{"compound": "the reaction Cu(P(CH3)3)(Cp)* + O* → Cu(cyclo[CCHCHCHCH])(P(CH3)3)* + OH* on Cu(111)", "method": "harmonic transition-state theory on r²SCAN+rVV10//rev-vdW-DF2", "remark": "the same calculation in rev-vdW-DF2 missed its lab check on barriers", "log10 of the reverse rate constant in s⁻¹ at 300 °C, per site at unit coverages": 1.3}
{"compound": "α-Al2O3", "system": "C-for-Al substitution paired with a vacant Al site (CAl–VAl), charge +3, spin 5/2, about C1 symmetry, nucleus: O with 4 Al at 1.87 to 1.98 Å, 4.9 Å from the atom with the most spin, mean of 2 alike", "method": "PBEsol on HSE06 geometries", "a_iso(¹⁷O) [MHz]": -3.42, "anisotropic ¹⁷O hyperfine coupling constant b (A∥ = a + 2b) [MHz]": -4.99, "¹⁷O C_Q [MHz]": 3.01, "atomic spin population (Voronoi partitioning) [electrons]": 0.159}
{"compound": "gaseous SiH3OCH(CH3)2", "method": "PBE0-D3(BJ)", "dipole moment μ [D]": 1.23, "highest occupied molecular orbital energy [eV]": -8.05, "calculated HOMO-LUMO gap [eV]": 7.85, "zero-point vibration energy [kJ mol⁻¹]": 324.0, "S°(298 K) [J/(mol K)]": 358}
{"compound": "amorphous In-Zn oxide (In:Zn = 1:3)", "system": "O atom (bonded to 1 In and 3 Zn; to 1 In and 4 Zn without the defect; 2.60 Å from the defect) at interstitial H (charge -1; as H on metal; nearest metals Zn at 1.6 Å, Zn at 1.7 Å, Zn at 2.6 Å, Zn at 2.6 Å and Zn at 2.8 Å)", "method": "DFT (r2SCAN)", "remark": "such values missed their lab check; a learned potential made the glass; usually not the lowest form at this charge; includes a lasting rearrangement of the glass", "¹⁷O QCC (C_Q) [MHz]": 2.06, "electric field gradient asymmetry parameter": 0.45}
{"compound": "m-Hf0.5Zr0.5O2 (-101) slab in vacuum (P21/c, 8 cation layers)", "system": "Hf planes alternating with Zr planes, H2O coverage: 3 per 35 Å² cell on each face", "method": "one-shot HSE06 on r²SCAN+rVV10 orbitals and geometries", "remark": "not checked against measurements; sensitive to the arrangement of H", "IE shift vs. bare film (from bulk E_v, avg. of both faces) [eV]": -0.36}
{"compound": "Si–H bond cleavage in the silicon cluster model SiH(SiH3)2-H by OH⁻ in aqueous solution", "system": "microsolvated by 6 extra waters, 1 mol/L etchant, associative route", "method": "ωB97M-V/SMD//B3LYP-D4", "remark": "this method missed its lab check", "reactant complex (RC) electronic energy relative to infinitely separated reactants [kJ mol⁻¹]": -17.9, "electronic energy of the first transition state (Si-O bond formation) relative to the separated reactants [kJ mol⁻¹]": -2.6, "E_elec rel. to isolated reactants (INT, adduct) [kJ mol⁻¹]": -24.6, "ΔE_el(TS2, Si–H cleavage + H transfer) vs. separated reactants [kJ mol⁻¹]": 23.6, "product complex (PC) electronic energy relative to infinitely separated reactants [kJ mol⁻¹]": -84.9}
{"compound": "the reaction H2* → 2 H* on Mo(110) precovered with 8.0 H per nm²", "system": "1.12 nm² cell", "method": "harmonic transition-state theory on RPBE//rev-vdW-DF2", "remark": "it may split as it lands", "log₁₀ of the forward rate constant k_f (s⁻¹) at 200 °C": 13.0, "log₁₀ of the forward rate constant k_f (s⁻¹) at 300 °C": 13.1, "log₁₀ of the forward rate constant k_f (s⁻¹) at 400 °C": 13.1}
{"compound": "abstraction reaction MoO2F2 + CH3 → MoO2F + CH3F in the gas phase", "method": "ωB97X-D3(BJ)", "Hirshfeld atomic charge of molybdenum in product 1 [e]": 0.95, "length of the newly formed C–F bond in the second product [angstrom]": 1.39, "Mayer bond index for the C-F bond formed in the second product": 0.86, "partial atomic charge of carbon in the second product (Hirshfeld method) [e]": -0.01}
{"compound": "reduced-density amorphous InGaZnO4 (ρ = 4.75 g cm⁻³)", "system": "O atom (bonded to 2 In and 1 Ga; 2.91 Å from the defect) at interstitial H (charge -1; as a hydroxyl; nearest metals Zn at 2.6 Å, In at 2.8 Å, In at 2.8 Å, Zn at 2.9 Å and Zn at 3.1 Å)", "method": "DFT (r2SCAN)", "remark": "such values missed their lab check; a learned potential made the glass; it may ionize in a larger cell; metals trap two of the electrons, and in HSE06 such forms are almost never as stable as charge +1", "¹⁷O QCC (C_Q) [MHz]": 4.31, "electric field gradient asymmetry parameter": 0.55}
{"compound": "C54 Si2Ti", "system": "r²SCAN geometry, a < b < c setting", "method": "LAK + Boltzmann transport with a constant relaxation time", "remark": "the same calculation in r2SCAN missed its lab check on Hall coefficients for a constant mean free path; the mean Hall coefficient's sign depends on the scattering that is assumed", "weak-field ordinary Hall coefficient at 295 K with the magnetic field along the a axis [×10⁻¹⁰ m³/C]": 0.000, "295 K ordinary Hall coeff. (low field, B along b, − for electrons, + for holes) [×10⁻¹⁰ m³/C]": -1.22, "low-field ordinary Hall coeff. (295 K, B ∥ c, n-type negative) [×10⁻¹⁰ m³/C]": -0.586, "ordinary Hall effect (OHE) coefficient averaged over orientations at 295 K (weak field, negative for electrons) [×10⁻¹⁰ m³/C]": -0.603}
{"compound": "Ge(001)-(2×1)-Cl surface", "system": "reaction SiH4(g) + Cl* → H* + SiH3Cl(g) (exchange with a surface group; the two bonds swap partners) at a surface Ge atom, surface cell area 2.56 nm²", "method": "ωB97M-V//r²SCAN+rVV10", "remark": "not checked against measurements", "reactant adsorption energy (negative if bound) [eV]": -0.17, "reaction energy ΔE, separated reactants → separated products [eV]": -0.29, "ΔE_rxn from the separated reactants to the adsorbed products, prior to desorption [eV]": -0.57, "desorption energy of the gaseous product [eV]": 0.27}
{"compound": "Al(MeCp)I2 adsorbed on Al/Sc-terminated Al3Sc(111)", "method": "detailed balance with unit sticking on rev-vdW-DF2", "remark": "this method missed its lab check on binding energies", "log10 of the desorption rate constant in s⁻¹ at 200 °C": -8.4, "log10 of the desorption rate constant in s⁻¹ at 300 °C": -3.9, "log10 of the desorption rate constant in s⁻¹ at 400 °C": -0.8}